DFT results

Compound, Space group, Case, Method, Result
BaHg2Zn2S5, P2221, -, HSE06, calculated band gap E_g 2.02 eV
F2 K1 Tl1, "P4/nmm, #129", -, HSE06, calculated minimum direct band gap 3.98 eV
Heusler Cu2HfAl, Fm-3m, (221) surface, PBEsol, specific surface energy 2.10 J/m²
NF3, Pa-3, -, rev-vdW-DF2, E_f -0.53 eV per atom
In2TiSe5, C2/m, -, r2SCAN, V/N 26.1 Å^3/atom
Al1 Cs2 F5 H1 O1, "P21/c, #14", -, r2SCAN+rVV10, bulk modulus B_0 34 GPa
Be1 P2 Si1, "I-42d, #122", temperature: 300, r2SCAN, r2SCAN BTE lattice thermal conductivity along c at 300 K 131.36 W/m·K
Al4 Ir1, "C2/m, #12", -, "r2SCAN, from the Fermi surface", average plasma frequency 4.42 eV